Crystal  Space group  System  Functional  Upper cut-off frequency enclosing 50% of the integrated spectral thermal conductivity κ(ω) for 100 nm grains [cm-1]  Upper cut-off frequency enclosing 90% of the integrated spectral thermal conductivity κ(ω) for 100 nm grains [cm-1]
BaAl2GeS6  P1  at 600 K  r²SCAN  46  332